Calculated properties

YSc2H6 [I4/mmm] was studied in r2SCAN, where its magnetic moment equals 0.00 Bohr magnetons per atom.